Q: What does r2SCAN+rVV10 give for orthorhombic Ba₄OSe₃ (space group Pmm2, no. 25)?
A: The mean Bader charge on barium atoms is 1.44 e, the mean Bader charge on oxygen atoms is -1.48 e and the mean Bader charge on selenium atoms is -1.42 e.

Task: estimate the hybrid DFT (HSE06) result for CaCuN (space group P42/mmc).
Answer: theoretical bandgap 1.38 eV

Task: estimate the DFT (r2SCAN) result for Ca2Cu4As3P (space group P-4m2).
Answer: interband part of Im ε(ω) at a photon energy of 0.5 eV 49, interband part of Im ε(ω) at a photon energy of 0.75 eV 23, interband part of Im ε(ω) at a photon energy of 1 eV 16, interband part of Im ε(ω) at a photon energy of 1.25 eV 7.4, interband part of Im ε(ω) at a photon energy of 1.5 eV 5.0 and interband part of Im ε(ω) at a photon energy of 2 eV 4.3

Task: estimate the DFT (r2SCAN) result for CsLuCr2O8 (space group P-3m1).
Answer: distance to the convex hull 0.0 meV/atom, E_coh 5.30 eV per atom and crystallographic density Dx 3.88 g/cm3

Task: estimate the hybrid DFT (HSE06) result for Na3Cr2TiTe6 (space group C2/m).
Answer: theoretical bandgap 0.53 eV

Q: What does r2SCAN+rVV10 give for monoclinic C₇H₁₅N₃O₅ (space group P2₁, no. 4)?
A: The atomic volume is 7.9 Å^3/atom.

Task: estimate the r2SCAN+rVV10 result for rhombohedral Mg₆Sb₅ (space group R3̄c, no. 167).
Answer: n(Sb 5s) per atom summed over filled states 1.8, occupied Sb 5s band center relative to the Fermi level -8.68 eV, n(Sb 5p) per atom summed over filled states 4.5 and occupied Sb 5p band center relative to the Fermi level -1.76 eV

Q: What does r2SCAN+rVV10 give for orthorhombic AgTaO(SeO₃)₂ (space group Cmcm, no. 63)?
A: The n(O 2p) per atom summed over filled states is 4.8 and the centre of gravity of the occupied O 2p states with respect to the top of the valence band is -3.91 eV.

Task: estimate the r2SCAN+rVV10 result for triclinic C₁₀H₈CuN₂O₆PV (space group P1̄, no. 2).
Answer: n(N 2p) per atom summed over filled states 3.5, centre of gravity of the occupied N 2p states with respect to the top of the valence band -5.02 eV, n(H 1s) per atom summed over filled states 0.7, centre of gravity of the occupied H 1s states with respect to the top of the valence band -6.13 eV, n(Cu 3d) per atom summed over filled states 9.2 and centre of gravity of the occupied Cu 3d states with respect to the top of the valence band -2.04 eV

Task: estimate the DFT (r2SCAN) result for AgZn3Al (space group Cm).
Answer: dip position in the reflection spectrum 410 nm and R at the reflectance dip 74 %

Q: What does DFT (r2SCAN) give for Ti2FeAu (space group P4/mmm)?
A: The dNN(Ti–Fe) is 2.60 Å and the dNN(Ti–Au) is 2.83 Å.

Task: estimate the DFT (r2SCAN) result for orthorhombic LaYAlGe (space group Amm2, no. 38).
Answer: electric field gradient (EFG) Vzz at lanthanum nuclei 2.40 ×10²¹ V/m², EFG asymmetry (La) 0.17, absolute value of the nuclear quadrupole coupling constant of lanthanum 11.9 MHz, La NQR frequency ν_NQR (highest line) 2.55 MHz, electric field gradient (EFG) Vzz at yttrium nuclei -2.31 ×10²¹ V/m² and EFG asymmetry (Y) 0.71

Q: What does r2SCAN+rVV10 give for rhombohedral Li₄AuI₅ (space group R3m, no. 160)?
A: The electron effective mass mn* (density of states) is 0.42 m₀, the effective density of states for electrons at T = 300 K is 6.9e+18 per cm³, the gap to the next-higher conduction band is 2.05 eV, the effective mass (holes) is 0.82 m₀, the density of states effective mass of holes is 1.8 m₀ and the Nv at 300 K is 6.3e+19 per cm³.

Task: estimate the r2SCAN+rVV10 shifted to the HSE06 gap result for tetragonal K₅CoO₂Te (space group P4/mmm, no. 123).
Answer: no(589 nm) 2.09 and nc(589 nm) 1.85

Q: What does DFT (r2SCAN) give for rhombohedral Mg₄IrAu₂ (space group R3̄m, no. 166)?
A: The partial DOS of Ir 5d states at EF per eV and Ir atom is 0.46 and the partial DOS of Au 5d states at EF per eV and Au atom is 0.037.

Q: What does DFT (r2SCAN) give for orthorhombic HfZr₂ (space group Cmcm, no. 63)?
A: The resistivity–mean free path product along the worst axis is 19.0 ×10⁻¹⁶ Ω m².